First-principles data

Q: What does PET-OMat-S (machine-learned potential) give for Ti₃SiC [Pm3̄m, no. 221]?
A: The E_form is -0.62 eV atom⁻¹.